First-principles data

| compound | system | theory | remark | C 1s binding energy shift relative to defect-free bulk in the initial-state approximation (single atom 1.4 Å from the defect centre) [eV] | initial-state ΔE_B(C 1s), defective minus perfect crystal, for a single atom 2.4 Å from the defect centre (lower signed value of 2 site types there) [eV] | initial-state ΔE_B(C 1s) w.r.t. perfect crystal (one atom at r = 2.4 Å from defect center, higher-valued of 2 site types at this r) [eV] | initial-state ΔE_B(C 1s), defective minus perfect crystal, for a single atom 2.5 Å from the defect centre (lower signed value of 2 site types there) [eV] | initial-state ΔE_B(C 1s) w.r.t. perfect crystal (one atom at r = 2.5 Å from defect center, higher-valued of 2 site types at this r) [eV] | initial-state chemical shift of the Si 2p binding energy with respect to the defect-free host, averaged over 2 atoms located 2.6 Å from the center of the defect [eV] |
|---|---|---|---|---|---|---|---|---|---|
| 4H-SiC | magnesium-for-silicon substitution adjacent to a beryllium-for-silicon substitution, 4H polytype, charge -2, on the Si site with 4 C at 1.88 to 1.89 Å | DFT-r2SCAN | such values missed their lab check; the ground state's spin is unsure | -0.52 | -1.55 | -1.43 | -1.88 | -1.80 | -1.14 |